Formula & Symmetry & Case & Method & Remark & Nearest-neighbor Be-N distance (charge state -1) [Å] & Δr(Be) from the lattice site, q = -1 [Å] & Nearest-neighbor Be-N distance (charge state -2) [Å] & Δr(Be) from the lattice site, q = -2 [Å] \\
\hline
C1 N4 Si2 & Aea2, no. 41 & beryllium substituting for carbon (BeC) & DFT-HSE06 & this charge state isn't settled & 1.45 & 0.26 & 1.46 & 0.63 \\